{"compound": "AlN", "system": "defect pair of a beryllium substitutional on aluminum and a silicon substitutional on aluminum, charge +1, spin 1/2, about Cs symmetry, nucleus: Al with 4 N at 1.87 to 1.89 Å, 1.89 Å from the atom with the most spin", "method": "PBEsol on HSE06 geometries", "quadrupole coupling eQVzz/h of ²⁷Al [MHz]": 3.99, "net spin on the atom (in its Voronoi cell) [electrons]": 0.002}